Computed values

| formula | case | method | remark | Ir 4f7/2 core-level binding energy relative to EF (calibrated against one experimental peak) [eV] | Ir 4f7/2 binding energy shift relative to the substrate peak [eV] | initial-state part of BE(Ir 4f7/2) − BE(substrate Ir 4f7/2) [eV] | core-hole screening contribution to the Ir 4f7/2 BE shift relative to the substrate signal [eV] |
|---|---|---|---|---|---|---|---|
| (111) surface of iridium with 25% of its fcc hollows occupied by oxygen in a 2×2 superstructure | surface Ir atom (bonded to 9 Ir, and to O and C of the adsorbate; 1.3 Å below the adsorbate-free surface's top heavy atom) beside reacted CoCp(CO)2 (split into C6H5CoO (on Ir) and CO (on Ir)), coverage 0.98 per nm² | r²SCAN ΔSCF on r²SCAN+rVV10 geometries | its lab check passed, but had no case like this; other products may be lower | 60.47 | -0.33 | -0.36 | 0.03 |